YV$_{2}$CoH$_{6}$ [Amm2] by MACE-MPA-0 (machine-learned potential) → formation energy -0.21 eV per atom
WFeCu$_{2}$Sb$_{2}$ [P4mm], uniaxial strain ∥ [110]: +4.5%, transverse dimensions constant by PBE → largest spin moment on one atom 2.175 μB
NbMnN [I4$_{1}$md], (001) biaxial strain, ε = +2% by PBEsol → strain normal to the (001) plane -2.577 %
ScTaP$_{2}$ [P-6m2], P-6m2 atomic arrangement with 5% mixed pairs by PBEsol → calculated band gap 0.00 eV
ordered YTa$_{0.5}$Nb$_{0.5}$O$_{4}$ [C2], (010) biaxial strain, ε = -1.2% by PBE → hole mass (harmonic mean over directions) 1.865 m_e
half-Heusler LaPtBi by LDA (remark: without LO-TO splitting) → highest zone-center phonon 138 cm⁻¹
PbSrNF [R3m] by PBEsol (remark: doubtful) → volume 19.9 Å³ per atom
TaNbCN [Amm2], started as Pm by PET-OMAD-S (machine-learned potential) (remark: without LO-TO splitting) → highest zone-center phonon 657 cm⁻¹
ordered Ga$_{0.5}$Al$_{0.5}$Sb [P-4m2], under 2 GPa pressure by PBE → volume 29.0 Å³ per atom
AlMoN2 [P63/mmc] by PET-OMat-S (machine-learned potential) → elastic constant C11 512.9 GPa, elastic constant C12 124.3 GPa, elastic constant C13 127.3 GPa, elastic constant C33 765.5 GPa, elastic constant C44 -8.67 GPa
CrZrCN [P4/mmm] by LDA (remark: not the ground state) → density of states within about 0.2 eV of the Fermi level 0.658 states/eV per atom, mean Fermi velocity 3.347 10⁵ m/s, spin polarisation near the Fermi level 55.07 %, largest spin moment on one atom 2.158 μB
In6SbAs2P3 [P31m] by PBE+D3(BJ) → volume 27.8 Å³ per atom
In2GaAlS6 [R3] by PBEsol → electron effective mass 0.11 electron masses
Ba$_{2}$BiTaO$_{6}$ [Pmm2] by r²SCAN+rVV10 (remark: doubtful) → electron effective mass 1.78 electron masses
GePH$_{6}$F, atomically thin sheet by r²SCAN (remark: doubtful) → electron affinity 2.45 eV
cubic BaTiO$_{3}$ by LDA → bulk modulus 194 GPa; vs expt.: bulk modulus = 200 GPa (cubic perovskite)